First-principles data

When rhombohedral Al4Ag (space group #166) is calculated with DFT (r2SCAN), the calculated density is 4.428 g cm⁻³, the average nearest-neighbor distance is 2.815 Å, the a-axis lattice constant is 2.863 Å, the lattice parameter c is 34.21 Å and the average distance from the Ag site to its 6 nearest neighbors is 2.813 Å.
In experiments on GaLiSe2 (Pna21), the density is 4.24 g/cm³ (single crystal, calculated from X-ray cell). When trigonal GaLiSe2 (space group #156) is calculated with DFT (r2SCAN), the calculated density is 4.176 g cm⁻³, the average nearest-neighbor distance is 2.376 Å, the a-axis lattice constant is 3.995 Å, the lattice parameter c is 6.748 Å and the average distance from the Li site to its 4 nearest neighbors is 2.483 Å.
When hexagonal In3Ni2Sr (space group #191) is calculated with DFT (r2SCAN), the calculated density is 7.225 g cm⁻³, the average nearest-neighbor distance is 2.789 Å, the a-axis lattice constant is 6.056 Å, the lattice parameter c is 3.976 Å and the average distance from the In site to its 8 nearest neighbors is 2.838 Å.
In experiments on Ti4C3Si (P63/mmc), the density is 4.59 g/cm³ (theoretical density from lattice parameters). We ran DFT (r2SCAN) on Ti4C3Si (space group Pmm2) and found that its calculated density is 4.285 g cm⁻³, its average nearest-neighbor distance is 2.104 Å, its a-axis lattice constant is 3.009 Å, its cell parameter along the b axis is 6.162 Å, its lattice parameter c is 5.343 Å and its average distance from the Ti site to its 6 nearest neighbors is 2.318 Å.
When monoclinic PdTlRbF3Br (space group #6) is calculated with hybrid DFT (HSE06), the calculated density is 5.287 g cm⁻³, the average nearest-neighbor distance is 2.298 Å, the a-axis lattice constant is 6.590 Å, the cell parameter along the b axis is 3.911 Å, the lattice parameter c is 6.619 Å and the lattice angle β of the conventional cell is 101.0 °.
We ran DFT (r2SCAN) on rhombohedral Al4As3Sb (space group #160) and found that its calculated density is 3.858 g cm⁻³, its average nearest-neighbor distance is 2.481 Å, its a-axis lattice constant is 4.102 Å, its lattice parameter c is 40.27 Å and its average distance from the Al site to its 4 nearest neighbors is 2.515 Å.
We ran DFT (r2SCAN) on hexagonal In2Sb (space group #194) and found that its calculated density is 7.143 g cm⁻³, its average nearest-neighbor distance is 3.157 Å and its average distance from the Sb site to its 11 nearest neighbors is 3.353 Å.
Measurements on HgS (cinnabar, P3121) find a density of 8.1 g/cm³. We ran DFT (r2SCAN) on wurtzite HgS and found that its calculated density is 7.411 g cm⁻³, its average nearest-neighbor distance is 2.565 Å, its a-axis lattice constant is 4.195 Å, its lattice parameter c is 6.841 Å and its mean Hg–neighbor distance (4 nearest neighbors) is 2.568 Å.
When trigonal ZrSn4S9Te (space group #156) is calculated with r2SCAN+D3(BJ), the calculated density is 4.571 g cm⁻³, the average nearest-neighbor distance is 2.598 Å, the a-axis lattice constant is 3.698 Å and the mean distance between the Sn site and its first-shell neighbors is 2.581 Å.
When trigonal Cd3HgS2Te2 (space group #156) is calculated with DFT (r2SCAN), the calculated density is 5.880 g cm⁻³, the average nearest-neighbor distance is 2.632 Å, the a-axis lattice constant is 4.401 Å, the lattice parameter c is 14.43 Å and the average distance from the Cd site to its 4 nearest neighbors is 2.696 Å.
We ran rVV10 on trigonal Ti3Se2Te4 (space group #164) and found that its calculated density is 5.766 g cm⁻³, its average nearest-neighbor distance is 2.731 Å, its a-axis lattice constant is 3.733 Å, its lattice parameter c is 19.38 Å and its average distance from the Ti site to its 6 nearest neighbors is 2.731 Å.
We ran DFT (r2SCAN) on tetragonal Rh3CoSi8 (space group #89) and found that its calculated density is 6.061 g cm⁻³, its average nearest-neighbor distance is 2.419 Å, its a-axis lattice constant is 5.569 Å, its lattice parameter c is 5.232 Å, its mean Co–neighbor distance (10 nearest neighbors) is 2.439 Å and its mean Rh–neighbor distance (10 nearest neighbors) is 2.541 Å.
We ran DFT (PBEsol) on monoclinic ZnHgSeTe (space group #9) and found that its calculated density is 7.000 g cm⁻³, its average nearest-neighbor distance is 2.548 Å, its a-axis lattice constant is 8.624 Å, its cell parameter along the b axis is 8.621 Å, its lattice parameter c is 7.378 Å and its lattice angle β of the conventional cell is 125.2 °.
We ran DFT (r2SCAN) on tetragonal RuGe2 (space group #140) and found that its calculated density is 8.789 g cm⁻³, its average nearest-neighbor distance is 2.547 Å, its a-axis lattice constant is 5.797 Å, its lattice parameter c is 5.539 Å and its average distance from the Ge site to its 15 nearest neighbors is 2.992 Å.
We ran DFT (r2SCAN) on rhombohedral GaSbO3 (space group #160) and found that its calculated density is 6.285 g cm⁻³, its average nearest-neighbor distance is 1.928 Å, its a-axis lattice constant is 5.572 Å, its lattice parameter c is 7.060 Å and its average distance from the Ga site to its 6 nearest neighbors is 2.026 Å.
When hexagonal AlNb2ZrC2 (space group #194) is calculated with DFT (r2SCAN), the calculated density is 6.435 g cm⁻³, the average nearest-neighbor distance is 2.321 Å, the a-axis lattice constant is 3.183 Å, the lattice parameter c is 19.30 Å and the average distance from the Nb site to its 3 nearest neighbors is 2.178 Å.
When monoclinic CdMg2S3 (space group #9) is calculated with DFT (r2SCAN), the calculated density is 3.026 g cm⁻³, the average nearest-neighbor distance is 2.463 Å, the a-axis lattice constant is 7.016 Å, the cell parameter along the b axis is 12.16 Å, the lattice parameter c is 7.021 Å and the lattice angle β of the conventional cell is 109.5 °.
When Rb2InLuS4 (space group P2/m) is calculated with DFT (r2SCAN), the calculated density is 4.727 g cm⁻³, the average nearest-neighbor distance is 2.836 Å, the a-axis lattice constant is 6.875 Å, the cell parameter along the b axis is 3.942 Å, the lattice parameter c is 7.981 Å and the lattice angle β of the conventional cell is 107.0 °.
When tetragonal HfBaN2 (space group #122) is calculated with DFT (r2SCAN), the calculated density is 7.482 g cm⁻³, the average nearest-neighbor distance is 2.229 Å, the a-axis lattice constant is 5.956 Å, the lattice parameter c is 8.605 Å and the average distance from the Hf site to its 4 nearest neighbors is 2.051 Å.
We ran DFT (r2SCAN) on tetragonal Al2Ga3N2As3 (space group #119) and found that its calculated density is 4.973 g cm⁻³, its average nearest-neighbor distance is 2.178 Å, its a-axis lattice constant is 3.674 Å, its lattice parameter c is 25.52 Å and its average distance from the As site to its 4 nearest neighbors is 2.377 Å.
We ran r2SCAN+D3(BJ) on monoclinic Ti2Zr2Se3S5 (space group #8) and found that its calculated density is 4.249 g cm⁻³, its a-axis lattice constant is 11.84 Å, its cell parameter along the b axis is 7.177 Å, its lattice parameter c is 8.562 Å, its lattice angle β of the conventional cell is 133.5 ° and its mean S–neighbor distance (3 nearest neighbors) is 2.489 Å.
When tetragonal Al2Cu3Ti (space group #123) is calculated with DFT (PBEsol), the calculated density is 6.132 g cm⁻³, the average nearest-neighbor distance is 2.546 Å, the a-axis lattice constant is 2.890 Å, the lattice parameter c is 9.481 Å and the average distance from the Cu site to its 8 nearest neighbors is 2.585 Å.
We ran DFT (r2SCAN) on cubic AlAu2Y (space group #225) and found that its calculated density is 10.82 g cm⁻³, its average nearest-neighbor distance is 2.940 Å, its a-axis lattice constant is 6.789 Å and its average distance from the Y site to its 8 nearest neighbors is 2.940 Å.
We ran DFT (PBEsol) on triclinic AgCuBaGeS3Se (space group #1) and found that its calculated density is 4.997 g cm⁻³, its average nearest-neighbor distance is 2.381 Å, its a-axis lattice constant is 6.131 Å, its cell parameter along the b axis is 6.224 Å, its lattice parameter c is 6.300 Å and its average distance from the Ba site to its 8 nearest neighbors is 3.260 Å.